| Crystal | Space group | Functional | Result |
|---|---|---|---|
| ZnAuSc$_2$ | P4/mmm | DFT-r2SCAN | magnitude of C$_Q$(Au) 171 MHz; highest-frequency Au NQR line 85.3 MHz |
| PtIr$_2$Ti | P4/mmm | DFT-r2SCAN | magnitude of C$_Q$(Ir) 109 MHz; highest-frequency Ir NQR line 58.3 MHz; V$_{zz}$(Pt) -2.46 ×10²¹ V/m²; EFG asymmetry parameter η at the Pt site 0.00 |